Compound & Case & Method & Remark & Effective correlation energy U (charge 0) [eV] \\
\hline
H interstitial near the amorphous SiO$_2$/monolayer MoS$_2$ interface & on the a-SiO$_2$ side, 5.1 Å from interface 2, bonds: 1 O at charge +1, 1 Si at charge -1 & TASK & one site in one model; its depth differs with its charge; the same calculation in HSE06 missed its lab check & -0.61 \\